First-principles data

We ran RPBE//rev-vdW-DF2 on fluorine transfer from adsorbed SiF2I2 to the Si-terminated HfSi(210) surface (b < c < a setting) to form adsorbed SiFI2 (remark: an adsorbate has partly split; it probably has a faster way to split) and found that its intrinsic activation energy of the surface step, from the adsorbed reactant is 0.74 eV.